Simulation summary

- monoclinic Si₂BrF₇ [Cm]: rev-vdW-DF2 E_form -2.87 eV/atom